DFT results

bct C (101) surface (I4/mmm, No. 139), H-terminated 6.5 Å slab; SCC-DFTB+LJ (tight binding); theoretical lowest direct bandgap 7.625 eV; vs measured: bulk C (diamond, Fd-3m): smallest direct gap = 7.4 eV (single crystal, 300 K, type IIa, optical)